Computed values

Within r2SCAN with HSE06 band edges, B on the Si site in Al2Si2O7 (C2/c, no. 15) (remark: further charges may be stable) is found to have a transition level above valence band (0/-1) of 1.89 eV and a transition level below conduction band (0/-1) of 5.29 eV.

Within HSE06 hybrid DFT, a vacant Er site in Bi2ErO4Cl (P4/mmm, no. 123) (remark: further charges may be stable; 4f levels left out) is found to have a transition level above valence band (+3/+1) of 0.40 eV, a transition level below conduction band (+3/+1) of 2.05 eV, a transition level above valence band (+1/-3) of 0.91 eV and a transition level below conduction band (+1/-3) of 1.54 eV.

A vacant N site in BN (F-43m, no. 216) was studied in HSE06 hybrid DFT (remark: further charges may be stable), where its transition level above valence band (+3/+2) equals 0.49 eV, its transition level below conduction band (+3/+2) equals 5.30 eV, its transition level above valence band (+2/+1) equals 0.63 eV, its transition level below conduction band (+2/+1) equals 5.16 eV, its transition level above valence band (+1/-3) equals 4.55 eV and its transition level below conduction band (+1/-3) equals 1.25 eV.

Within HSE06 hybrid DFT, a Li self-interstitial in TiLiF5 (C2/c, no. 15) (remark: further charges may be stable) is found to have a transition level above valence band (+1/0) of 5.46 eV and a transition level below conduction band (+1/0) of 0.91 eV.

Within r2SCAN with HSE06 band edges, a vacant P site in chalcopyrite MgSiP2 is found to have a transition level above valence band (+3/+2) of 0.30 eV, a transition level below conduction band (+3/+2) of 1.70 eV, a transition level above valence band (+2/+1) of 0.33 eV, a transition level below conduction band (+2/+1) of 1.67 eV, a transition level above valence band (+1/0) of 1.13 eV and a transition level below conduction band (+1/0) of 0.87 eV.

An As self-interstitial in BaAs2F12 (P1, no. 1) was studied in r2SCAN+rVV10 with HSE06 band edges (remark: further charges may be stable), where its transition level above valence band (+3/+1) equals 2.51 eV and its transition level below conduction band (+3/+1) equals 5.54 eV.

Within HSE06 hybrid DFT, a vacant Bi site in orthorhombic BiB3O6 (remark: further charges may be stable) is found to have a transition level above valence band (+3/+1) of 0.22 eV, a transition level below conduction band (+3/+1) of 5.15 eV, a transition level above valence band (+1/-1) of 1.25 eV, a transition level below conduction band (+1/-1) of 4.13 eV, a transition level above valence band (-1/-3) of 1.68 eV and a transition level below conduction band (-1/-3) of 3.69 eV.

Within r2SCAN+rVV10 with HSE06 band edges, K on Ba's site in perovskite BaZrS3 (Pnma) (remark: further charges may be stable) is found to have a transition level above valence band (+1/-1) of 0.40 eV and a transition level below conduction band (+1/-1) of 1.41 eV.